{"formula": "Cu5AgAl6", "sg": "P2/m", "xc": "DFT-r2SCAN", "3d-projected local density of states at the Fermi level per eV per copper atom": 0.074, "4d-projected local density of states at the Fermi level per eV per silver atom": 0.060, "3p-projected local density of states at the Fermi level per eV per aluminum atom": 0.14}
{"formula": "C13H13CuN3O3", "sg": "P2_1", "xc": "r²SCAN+rVV10 shifted to the HSE06 gap", "n(589 nm) at 43° from the a axis": 1.65, "RI at 589 nm (along b)": 1.79, "589 nm refractive index for polarization 28° off the c-axis": 2.03}
{"formula": "RbAu2In2", "sg": "C2/m", "xc": "DFT-r2SCAN", "hyperbolic window width [eV]": 0.00, "absorptive part ε_2 of the interband dielectric function averaged from 800 to 2500 nm": 33}
{"formula": "AcMgTlH", "sg": "P4/nmm", "xc": "DFT-r2SCAN", "Tl 6p electron count per atom (filled states)": 2.8, "centroid of the occupied Tl 6p PDOS (E_F = 0) [eV]": -1.48, "H 1s electron count per atom (filled states)": 1.1, "centroid of the occupied H 1s PDOS (E_F = 0) [eV]": -4.23}